DFT results

| Compound | Case | Method | Remark | Segregation energy from the same sort of site in bulk RuAl (negative if bound) at the most stable site [eV] |
|---|---|---|---|---|
| Co_Ru substitution at the Σ3 (111)[1-10] STGB in CsCl-type RuAl | solute coverage of 1.62 nm⁻² | RPBE | not checked against measurements | -0.09 |